Task: estimate the DD-PBE0 on HSE06 geometries result for the Nb_Hf–Sc_Hf complex in monoclinic HfO₂ [#14] (charge -1, spin 1/2, about C1 symmetry, nucleus: Nb with 7 O at 1.96 to 2.28 Å, part of the defect and with the most spin) (remark: not checked against measurements).
Answer: ⁹³Nb quadrupolar coupling constant (CQ) 124 MHz